Computed values

r²SCAN+U predicts that VInMgO4 [P4_122] has a rms displacement along one axis at 0 K (Mg) of 0.049 Å, a rms displacement along one axis at 0 K (In) of 0.033 Å, a rms displacement along one axis at 0 K (V) of 0.037 Å and a rms displacement along one axis at 0 K (O) of 0.053 Å. HSE06+SOC predicts that n-type conduction in TiZrPb2O6 [R3m] has a highest power factor over relaxation time (with a coefficient of at least 100 microvolt per K, 300 K) of 8.8 ×10¹⁰ W/(m K² s). r²SCAN+SOC predicts that holes in As2Te3O11 [P-1] has a Seebeck coefficient at 900 K (doping 1e+18 per cm³) of 774 μV/K, a Seebeck coefficient at 900 K (doping 1e+19 per cm³) of 576 μV/K, a Seebeck coefficient at 900 K (doping 1e+20 per cm³) of 378 μV/K and a Seebeck coefficient at 900 K (doping 1e+21 per cm³) of 184 μV/K. r2SCAN meta-GGA predicts that CuSr2O2Cl2 [I4/mmm] (at 600 K) has a frequency below which heat is carried in 100 nm grains (50%) of 85 cm-1 and a frequency below which heat is carried in 100 nm grains (90%) of 288 cm-1.